DFT results

We ran r²SCAN on Sc4CuGa (space group Cm) and found that its Ga 4p orbital occupancy per atom is 2.8 and its centre of gravity of the occupied Ga 4p states with respect to the Fermi energy is -2.08 eV. We ran r²SCAN on BaCuInP2 (space group No. 12) and found that its Ba 5p orbital occupancy per atom is 6.0, its centre of gravity of the occupied Ba 5p states with respect to the top of the valence band is -14.08 eV, its Cu 3d orbital occupancy per atom is 9.8, its centre of gravity of the occupied Cu 3d states with respect to the top of the valence band is -2.94 eV, its In 5s orbital occupancy per atom is 1.0 and its centre of gravity of the occupied In 5s states with respect to the top of the valence band is -7.04 eV. We ran r²SCAN on EuNpP2 (space group No. 166) and found that its P 3p orbital occupancy per atom is 3.7 and its centre of gravity of the occupied P 3p states with respect to the Fermi energy is -1.86 eV. We ran r²SCAN on SrCa3Pt (space group No. 5) and found that its Pt 5d orbital occupancy per atom is 9.6 and its centre of gravity of the occupied Pt 5d states with respect to the Fermi energy is -3.24 eV.